DFT results

Compound  Space group  Functional  Result
In2GaAl2Sb5  R3m  PET-MAD-S 1.6 (machine-learned potential)  elastic stiffness coefficient c44 20.82 GPa; Poisson's ratio (Voigt–Reuss–Hill average) 0.282; empirical-model Hv 3.561 GPa; polycrystalline longitudinal elastic wave velocity vl 3.918 km s⁻¹; polycrystalline shear wave velocity 2.158 km s⁻¹; θD from elastic constants 226.6 K
Mg₂SeTe  I4̄2d  PET-OMAD-S (machine-learned potential)  elastic stiffness coefficient c44 15.55 GPa; Poisson's ratio (Voigt–Reuss–Hill average) 0.374; polycrystalline longitudinal elastic wave velocity vl 3.801 km s⁻¹; polycrystalline shear wave velocity 1.703 km s⁻¹; θD from elastic constants 185.0 K
tetragonal SiS2  I-42d  DFT-r2SCAN  elastic stiffness coefficient c44 36.88 GPa; Poisson's ratio (Voigt–Reuss–Hill average) 0.207; polycrystalline longitudinal elastic wave velocity vl 5.114 km s⁻¹; polycrystalline shear wave velocity 3.109 km s⁻¹; θD from elastic constants 363.4 K
CaHgAsCl  R-3m  DFT (LDA)  elastic stiffness coefficient c44 16.36 GPa; Poisson's ratio (Voigt–Reuss–Hill average) 0.354
Na₂CdSnCl₆  R3  PET-MAD-S 1.6 (machine-learned potential)  elastic stiffness coefficient c44 12.37 GPa; Poisson's ratio (Voigt–Reuss–Hill average) 0.345; polycrystalline longitudinal elastic wave velocity vl 3.658 km s⁻¹; polycrystalline shear wave velocity 1.779 km s⁻¹; θD from elastic constants 200.3 K
Zr₂Pt₂GePb  R3m  SevenNet-0 (machine-learned potential)  elastic stiffness coefficient c44 21.15 GPa; Poisson's ratio (Voigt–Reuss–Hill average) 0.419; polycrystalline longitudinal elastic wave velocity vl 3.684 km s⁻¹; polycrystalline shear wave velocity 1.374 km s⁻¹; θD from elastic constants 166.8 K
WMoRu2  P4/mmm  PET-OMat-S (machine-learned potential)  elastic stiffness coefficient c44 145.8 GPa; Poisson's ratio (Voigt–Reuss–Hill average) 0.320; polycrystalline longitudinal elastic wave velocity vl 5.627 km s⁻¹; polycrystalline shear wave velocity 2.896 km s⁻¹; θD from elastic constants 392.2 K
Hg7Se3Te4  R3m  Stillinger-Weber (force field)  elastic stiffness coefficient c44 14.31 GPa; Poisson's ratio (Voigt–Reuss–Hill average) 0.345; polycrystalline longitudinal elastic wave velocity vl 2.862 km s⁻¹; polycrystalline shear wave velocity 1.392 km s⁻¹; θD from elastic constants 147.8 K